First-principles data

adsorbed RhCl(PF3)2 on Rh(211) with preadsorbed Si at 4.5 atoms/nm², simulation cell of 1.78 nm² in the surface plane by rev-vdW-DF2 (remark: this method missed its lab check on clean surfaces; a bond is so stretched that an adsorbate may be little more than its pieces; it may split as it lands) => binding energy to the surface (negative if bound) -4.19 eV
bare amorphous Al2O3 substrate, surface Al atom (bonded to 3 O, and to Ru of the adsorbate; 0.5 Å below the adsorbate-free surface's top heavy atom) beside intact adsorbed RuCp2, surface coverage 0.90 nm⁻² by r²SCAN ΔSCF on r²SCAN+rVV10 geometries (remark: its lab check passed, but had no case like this; one small patch, and a learned potential made the glass; its calibration, in a metal, may not carry over; a bond of the surface opens) => Al 2p3/2 binding energy (referenced to the vacuum level of the adsorbate-free surface, calibrated to one measured line) 80.21 eV
α-cristobalite SiO2(101) with 4.9 single silanols per nm², reaction O-SiH2(SiH3)* + O3 → O-SiH(SiH3)(OOOH)* (oxidant's insertion; following O-H* + Si3H8 → O-SiH2(SiH3)* + SiH4; the grafted Si is bonded to one O of the surface), 1.63 nm² cell by r²SCAN+rVV10 => zero-point energy correction to the activation energy from the adsorbed state -0.07 eV, ΔZPE of the transition state relative to the separated reactants -0.04 eV, zero-point energy correction to the adsorption energy before reaction 0.04 eV, ZPE contribution to the overall reaction energy, from the separated reactants to the product 0.19 eV
zirconium diboride [P6/mmm, hexagonal], V in solid solution, chemical-potential range limited by precipitation of the pure elements or by vacancies forming spontaneously, without other compounds as competing phases by optB86b-vdW on r²SCAN geometries (remark: not checked against measurements; may not be converged with the cell's size; this route is in doubt) => activation energy for interstitial diffusion at equilibrium under Zr-rich conditions, referenced to the most stable site 8.98 eV, activation energy for interstitial diffusion at equilibrium under B-rich conditions, referenced to the most stable site 12.14 eV
initially bare Al(100), then modified (added O: 6.3 per nm²), recoil ejection of O from the surface, kick along the outward normal to the O atom, which has 3 O-Al bonds to the surface and is outermost, 1.27 nm² cell at 0 K, one trajectory after a recoil of 11.14 eV by r²SCAN molecular dynamics => restoring force F acting on the recoiling O atom at 4.72 fs 4.02 eV/Å, restoring force F acting on the recoiling O atom at 9.95 fs 5.63 eV/Å, restoring force F acting on the recoiling O atom at 15.13 fs 4.44 eV/Å, restoring force F acting on the recoiling O atom at 22.81 fs 2.43 eV/Å, restoring force F acting on the recoiling O atom at 32.21 fs 1.26 eV/Å, restoring force F acting on the recoiling O atom at 41.24 fs 0.84 eV/Å
gas-phase reaction Ru(allyl)2(cod) → Ru(allyl)(cod) + allyl, cod: 1,5-cyclooctadiene by a collision-limit estimate on CCSD(T)//PBE0-D3(BJ) (remark: not checked against measurements; the program warned about an electronic state) => log10 of an upper bound on the high-pressure rate constant in s⁻¹ at 400 °C 0.5
B1-phase AlN with In occupying 4.17% and Y occupying 4.17% of cation sites, no applied stress, one SQS realization with cell contents Al44In2Y2N48 by r²SCAN+rVV10 => average Bader charge per Al atom 2.54 e, average Bader charge per Y atom 1.97 e, average Bader charge per In atom 1.74 e, average Bader charge per N atom -2.48 e
F-decorated O vacancy near the SiO2/Si(001) interface in model 3, at a depth of 1.8 Å in amorphous SiO2 from interface 1 by DFT-HSE06 (remark: one site in one model; its depth differs with its charge; this method missed its lab check) => isotropic 29Si hyperfine parameter at the most spin-polarized atom in charge state 0 -391.0 MHz
hydrogen-passivated Si(100)-2×1 surface with a single H on every dimer atom, O atom (in NO; bonded to N) of reacted NO (inserted into a surface Si-Si bond), surface coverage 0.85 nm⁻² by r²SCAN ΔSCF on r²SCAN+rVV10 geometries (remark: its lab check passed, but had no case like this; other products may be lower; less sure, as electrons probably drifted into a level that the hole pulls down; about the mean of a spin-split line) => O 1s binding energy (referenced to the vacuum level of the adsorbate-free surface, calibrated to one measured line) 534.87 eV
amorphous In-Ga-Zn-O (In:Ga:Zn = 4:1:1), O atom (bonded to 2 In and 1 Ga at 1.84 to 2.16 Å), melt-quench model no. 5, without defects by HSE06 on r²SCAN geometries (remark: such values missed their lab check; a learned potential made the glass) => ¹⁷O QCC (C_Q) 4.09 MHz
titanium disilicide [Cmcm, orthorhombic], vacancy-mediated Ni diffusion, Ti-site substitution plus Ti vacancy, a < c < b cell convention by DFT-r2SCAN => QTAIM (Bader) net atomic charge of Ni at the saddle point -0.89 e, Ni magnetic moment at the saddle point 0 μB, relaxation volume ΔV_rel at the transition state 10.7 Å3, minimum Ni-Si distance at the transition state 2.11 angstrom
P-4m2 phase of GaAlAs2 with sulfur substituted for 1.56% of its arsenic atoms (3.4×10²⁰ dopants per cm³), neutral dopants arranged periodically in an ordered alloy, fixed undoped r2SCAN cell, without spin-orbit interaction by DFT-r2SCAN (remark: not checked against measurements; the sampled k-points may miss some valleys) => EF − EC 0.341 eV
amorphous HfO2 on amorphous In2O3, O atom (bonded to 4 In at 2.10 to 2.17 Å; 3.0 Å from the defect's centre; 2.4 Å into the amorphous In2O3 from the interface) at an O vacancy with added N (charge -1; at the interface) in a stack by r²SCAN ΔSCF on HSE06 geometries (remark: atoms' shifts narrowly missed their lab check; one small model of the interface) => O 1s core-level shift relative to the same atom in the defect-free structure -0.25 eV
monoclinic hafnium oxide, S-In pair (S_O–In_Hf), charge 0, spin 1/2, on the O site with 3 Hf at a mean 2.08 Å, about C1 symmetry, nucleus: Hf with 6 O at 2.07 to 2.19 Å and 1 S at 2.46 Å, 2.46 Å from the atom with the most spin by PBEsol on HSE06 geometries (remark: this charge is never the stable one; the isotropic part lacks core polarization) => isotropic component of the ¹⁷⁷Hf hyperfine tensor -9.41 MHz, dipolar ¹⁷⁷Hf hyperfine coupling constant T (A∥ = a_iso + 2T) -0.45 MHz
gas-phase dissociative electron attachment e⁻ + Ti(OMe)4(AsH3) → Ti(OMe)3(AsH3) + OCH3⁻ by ωB97M-V//ωB97X-D3(BJ) (remark: not checked against measurements) => thermodynamic threshold (T = 0 K) 2.48 eV
bixbyite indium oxide, F-Ga pair (F_i–Ga_In), lowest-energy structure taken separately for each charge by DFT-HSE06 (remark: the supercell may bias an open shell's anisotropy; not checked against measurements) => lowest principal value of the force dipole tensor at defect charge q = 0 (positive when it dilates the crystal) -4.6 eV, intermediate eigenvalue of the elastic dipole tensor in charge state 0 (positive for lattice expansion) -0.4 eV, highest principal component of the elastic dipole tensor, P_max (charge state 0, positive for expansion of the host) 4.2 eV
zinc blende AlN co-doped with 8.33% Zn and 8.33% Sn on the cation sites, no applied stress, one SQS realization with cell contents Al40Zn4Sn4N48 by HSE06 on r²SCAN+rVV10 geometries (remark: this method missed its lab check) => calculated electronic band gap (counting any defect levels) 3.17 eV
amorphous In-Ga-Zn oxide (In:Ga:Zn = 1:2:1), O atom (bonded to 1 In, 1 Ga and 1 Zn; 3.12 Å from the defect) at an O vacancy holding one H (charge -1; as H on metal; the missing O was bonded to 2 In and 1 Ga; nearest metals Zn at 1.6 Å, Ga at 1.7 Å, In at 2.3 Å, In at 2.5 Å and In at 3.7 Å) by HSE06 on r²SCAN geometries (remark: such values missed their lab check; a learned potential made the glass; metals trap two of the electrons, and in HSE06 such forms are almost never as stable as charge +1) => ¹⁷O QCC (C_Q) 5.61 MHz
rhombohedral perovskite lanthanum aluminate, La-site Rh by DD-RSH-CAM (remark: a charge may not be stable) => lowest stable net charge -3 e
zinc-blende InP [F-43m], Cd on In's site next to S on P's site, in its lowest form at each charge by DFT-r2SCAN => V_rel (q = 0) 0.3 Å3, slope of the defect formation energy versus biaxial strain in the (001) plane (tensile positive) for charge state 0 -1 meV/%, lowest slope of formation energy vs. tensile strain among defect orientations, uniaxial stress along [110], charge 0 -2 meV/%, dE_f/dε for uniaxial stress ∥ [110] (ε > 0 in tension, q = 0, max. over orientations) 0 meV/%
bare rutile GeO2(110), ordered monolayer of the thiol C8H18S (R-SH → RS* + H*, R = octyl, H* on a surface anion) by rev-vdW-DF2 (remark: not checked against measurements; sensitive to the slab's thickness; a small difference, which magnifies errors) => energy change per molecule added on taking the packing density from 2.80 to 3.74 per nm² (negative if energy is released) -1.1 eV
a-InZnO (In:Zn = 1:5), O atom (of a hydroxyl; neighbours Zn at 1.98 Å (which has 3 O), Zn at 2.02 Å (4 O), Zn at 2.34 Å (6 O); H at 1.002 Å; 1.0 Å from the defect) at interstitial H (charge -1; as a hydroxyl; nearest metals Zn at 2.4 Å, Zn at 2.5 Å, Zn at 2.7 Å, Zn at 2.8 Å and Zn at 2.8 Å) by LAK on r²SCAN geometries (remark: such values missed their lab check; a learned potential made the glass; it may ionize in a larger cell; metals trap two of the electrons, and in HSE06 such forms are almost never as stable as charge +1; the sign means little, as η is near 1) => ¹⁷O QCC (C_Q) -4.49 MHz, electric field gradient asymmetry parameter 0.92
a-InZnO (In:Zn = 1:2), O atom (bonded to 2 In and 2 Zn; 2.42 Å from the defect) at an O vacancy holding one H (charge -1; as H on metal; the missing O was bonded to 4 Zn; nearest metals Zn at 1.7 Å, Zn at 1.7 Å, Zn at 1.9 Å, Zn at 2.3 Å and Zn at 3.2 Å) by LAK on r²SCAN geometries (remark: such values missed their lab check; a learned potential made the glass; it may ionize in a larger cell; metals trap two of the electrons, and in HSE06 such forms are almost never as stable as charge +1) => ¹⁷O QCC (C_Q) 2.43 MHz
cleavage of surface-bound AlCl into adsorbed Al and Cl atoms on the Al-terminated (10-11) facet of Ni2Al3 by r²SCAN+rVV10//rev-vdW-DF2 (remark: this method puts whole depositions too far uphill) => energy of reaction with all species adsorbed separately -0.34 eV
bare β-Ga2O3(010), surface Ga atom (bonded to 3 O, and to F of the adsorbate; 0.1 Å below the adsorbate-free surface's top heavy atom) beside reacted hexafluorobutadiene (split into F (on Ga) and C4F5 (on Ga and O)), coverage 0.73 per nm² by HSE06 ΔSCF on r²SCAN+rVV10 geometries (remark: its lab check passed, but had no case like this; the surface is metastable, as it has a lower form; its calibration, in a metal, may not carry over; other products may be lower) => Ga 2p3/2 binding energy (referenced to the vacuum level of the adsorbate-free surface, calibrated to one measured line) 1123.27 eV
InGaZnO4 with an amorphous structure, Ga atom (bonded to 4 O; 2.81 Å from the defect) at an O vacancy with one H 4.2 Å away (charge -1; as H on metal; the missing O was bonded to 2 In, 1 Ga and 1 Zn; the metals nearest to the vacant site are In at 1.6 Å, In at 2.0 Å, Zn at 2.2 Å, Ga at 3.3 Å and Ga at 3.4 Å) by DFT-r2SCAN (remark: such values missed their lab check; a learned potential made the glass; metals trap two of the electrons, and in HSE06 such forms are almost never as stable as charge +1) => ⁷¹Ga QCC (C_Q) 24.5 MHz, electric field gradient asymmetry parameter 0.57
first transition state in the aqueous cleavage of the Si-O bond of Si(OH)3-OH by F⁻, 2 further explicit waters, etchant at 1 mol/L, associative path; at this point: Si-F forms by ωB97M-V/SMD//B3LYP-D4 => Wiberg index of the scissile Si–O bond to the leaving group 0.71, IAO charge on the central Si atom 1.90 e, intrinsic atomic orbital (IAO) charge of the departing oxygen -0.93 e, Wiberg bond index of the forming Si–F bond 0.25
reaction Cu(acac)* + H* → Cu* + Hacac* on Al/Cu-terminated θ-CuAl2(101), Hacac: acetylacetone (enol), acac: acetylacetonate by RPBE//rev-vdW-DF2 (remark: the surface itself rearranges; a lower path, on which other bonds change too, may exist; an earlier saddle may be higher) => activation barrier from reactants adsorbed at infinite separation 1.42 eV
cubic SrTiO3 (Pm-3m) containing 2.1×10²¹ cm⁻³ substitutional Mo on Ti sites (12.5% site fraction), neutral dopants in a periodic supercell, undoped r2SCAN lattice parameters, without SOC by LAK on r²SCAN geometries (remark: not checked against measurements; its carriers are neither clearly free nor bound) => total magnetic moment per dopant 2 μB, local magnetization on Mo 1.33 μB, magnetic moment on the atoms neighboring Mo 0.00 μB
CH3N(CH2)CHCH(O)N(CH3)CH3(ads) → CH3N(CH)CHCH(O)N(CH3)CH3(ads) + H(ads) on the Co(0001) surface by optB88-vdW//rev-vdW-DF2 (remark: the same calculation in rev-vdW-DF2 missed its lab check) => activation energy from the adsorbed reactant 0.44 eV
WC [P-6m2], WC-type structure, under a constant hydrostatic pressure of 8 GPa, in tension along [0001], other stresses relaxed, stress and strain counted from the hydrostatic state by DFT-r2SCAN => ρv² of the slowest elastic wave at 10% elongation 210.7 GPa, ρv² of the slowest elastic wave at 12.5% elongation 175.7 GPa
the fourth transition state in the aqueous cleavage of the Si-O bond of SiF3-OAl(OH)3⁻ (a cluster model of a silicate of Al) by HF2⁻, 3 further explicit waters, etchant at 1 mol/L, associative path; at this point: Si-O breaks by B3LYP-D4/C-PCM (remark: continuum solvation is poor at so high a charge) => silicon–oxygen separation along the bond to the leaving group 2.850 angstrom, magnitude of the imaginary vibrational frequency 82 1/cm